Simulation summary

AuTl8 (I4/mmm), (100) surface
functional: GGA-PBEsol
surface energy: 0.31 J/m2

V2C (vanadium hemicarbide) (#164), (01-11) surface plane
functional: r2SCAN meta-GGA
surface energy: 2.65 J/m2